Computed values

1. clean (0001) surface of ruthenium, reaction [C4H9S]* + Ru(tmm)(CO)3 → [C4H9S]Ru(tmm)(CO)2* + CO (Ru(tmm)(CO)3 = tricarbonyl(trimethylenemethane)ruthenium) at a full inhibitor layer of butanethiol (bound by BuSH → C4H9S* + ½ H2; 5.7 per nm²), 1.57 nm² cell: optB88-vdW//r2SCAN+rVV10 (remark: not checked against measurements; from a constrained structure, not a true saddle) energy of the transition state with respect to the separated reactants 6.21 eV, activation barrier relative to the adsorbed state 6.72 eV
2. amorphous Si:H at 10 at.% H concentration (cell composition H12Si108), reaction Si-H + H2O → Si-OH + H2 of one molecule with one Si-H bond, lowest found in a search over such bonds: rev-vdW-DF2 on r2SCAN+rVV10 geometries (remark: barely checked against measurements; a learned potential made the glass; some cells of the glass have a lower form; probably about 0.2 eV too low, to judge by coupled cluster on molecules) energy of the transition state with respect to the separated reactants (free molecule and glass) 1.06 eV